DFT results

## monoclinic HfO2 in P21/c, Ca on Hf's site next to Nb on Hf's site, charge -2, spin 1/2, about C1 symmetry, nucleus: Nb with 7 O at 1.95 to 2.27 Å, part of the defect and with the most spin
DD-PBE0 on HSE06 geometries results
remark: not checked against measurements
⁹³Nb quadrupole coupling constant e²Qq/h: -111 MHz